First-principles data

formula  space group  system  functional  strain normal to the plane (at 1.4% shear strain) [%]  strain normal to the plane (at 3.5% shear strain) [%]  strain normal to the plane (at 7% shear strain) [%]  strain normal to the plane (at 10.5% shear strain) [%]  strain normal to the plane (at 14% shear strain) [%]  strain normal to the plane (at 17.5% shear strain) [%]
AlSb  F-43m, cubic  in shear on (111) along [1-10], other stresses relaxed  DFT (r2SCAN)  0.0  0.0  0.1  0.1  0.2  0.2
TiSi2  P6_222, hexagonal  C40 structure, in shear on (0001) along [01-10], other stresses relaxed  DFT (r2SCAN)  0.0  0.0  0.0  -0.1  -0.3  -0.7